Computed values

## a-GaZnO (Ga:Zn = 5:1), O atom (bonded to 3 Ga at 1.84 to 1.92 Å), pristine structure from quench run 2
DFT-r2SCAN results
remark: such values missed their lab check; a learned potential made the glass
¹⁷O NMR quadrupolar coupling parameter C_Q: 5.27 MHz
electric field gradient asymmetry parameter: 0.22

## amorphous InGaZnO4, O atom (bonded to 1 In, 2 Ga and 1 Zn; 3.36 Å from the defect) at an O vacancy holding one H (charge -1; as H on metal; the missing O was bonded to 1 In, 2 Ga and 1 Zn; nearest metals Ga at 2.0 Å, Zn at 2.0 Å, Ga at 2.2 Å, In at 2.4 Å and Zn at 3.3 Å)
DFT-r2SCAN results
remark: such values missed their lab check; a learned potential made the glass; it may ionize in a larger cell; metals trap two of the electrons, and in HSE06 such forms are almost never as stable as charge +1
¹⁷O NMR quadrupolar coupling parameter C_Q: -3.21 MHz
electric field gradient asymmetry parameter: 0.76

## a-GaZnO (Ga:Zn = 1:2), O atom (bonded to 3 Ga; 2.98 Å from the defect) at interstitial H (charge -1; as H on metal; nearest metals Zn at 1.6 Å, Zn at 1.7 Å, Zn at 2.9 Å, Ga at 3.0 Å and Zn at 3.2 Å)
DFT-r2SCAN results
remark: such values missed their lab check; a learned potential made the glass; usually not the lowest form at this charge
¹⁷O NMR quadrupolar coupling parameter C_Q: 6.07 MHz
electric field gradient asymmetry parameter: 0.20

## amorphous multicomponent oxide with In, Ga and Zn cations in a mole ratio of 4:1:1, O atom (bonded to 3 In and 1 Zn; 2.78 Å from the defect) at an O vacancy (charge 0; the missing O was bonded to 3 In and 1 Zn; nearest metals In at 1.9 Å, In at 2.0 Å, In at 2.4 Å, Zn at 2.7 Å and Ga at 3.6 Å)
DFT-r2SCAN results
remark: such values missed their lab check; a learned potential made the glass; it may ionize in a larger cell
¹⁷O NMR quadrupolar coupling parameter C_Q: -3.69 MHz
electric field gradient asymmetry parameter: 0.26

## a-InGaO (In:Ga = 1:5), O atom (bonded to 1 In and 2 Ga; 3.17 Å from the defect) at interstitial H (charge +1; as a hydroxyl; nearest metals Ga at 2.5 Å, Ga at 2.5 Å, Ga at 2.7 Å, Ga at 2.8 Å and Ga at 3.1 Å)
HSE06 on r2SCAN geometries results
remark: such values missed their lab check; a learned potential made the glass
¹⁷O NMR quadrupolar coupling parameter C_Q: 5.77 MHz

## amorphous multicomponent oxide with In, Ga and Zn cations in a mole ratio of 2:1:1, O atom (bonded to 4 In; 3.43 Å from the defect) at an O vacancy holding one H (charge +1; as H on metal; the missing O was bonded to 3 In and 1 Ga; nearest metals In at 2.0 Å, Ga at 2.0 Å, In at 2.7 Å, In at 3.3 Å and Ga at 3.6 Å)
LAK on r2SCAN geometries results
remark: such values missed their lab check; a learned potential made the glass
¹⁷O NMR quadrupolar coupling parameter C_Q: 3.46 MHz

## a-InZnO (In:Zn = 1:1), O atom (bonded to 3 In and 1 Zn; 3.08 Å from the defect) at interstitial H (charge +1; as a hydroxyl; nearest metals In at 2.6 Å, Zn at 2.6 Å, In at 2.7 Å, In at 2.9 Å and In at 3.0 Å)
HSE06 on r2SCAN geometries results
remark: such values missed their lab check; a learned potential made the glass; includes a lasting rearrangement of the glass
¹⁷O NMR quadrupolar coupling parameter C_Q: 3.05 MHz

## amorphous multicomponent oxide with In, Ga and Zn cations in a mole ratio of 1:1:2, O atom (bonded to 1 In, 1 Ga and 1 Zn; 1.81 Å from the defect) at interstitial H (charge +1; as a hydroxyl; nearest metals Ga at 2.4 Å, Ga at 2.6 Å, In at 2.8 Å, Zn at 3.1 Å and In at 3.3 Å)
DFT-r2SCAN results
remark: such values missed their lab check; a learned potential made the glass; the sign means little, as η is near 1
¹⁷O NMR quadrupolar coupling parameter C_Q: 3.70 MHz
electric field gradient asymmetry parameter: 0.95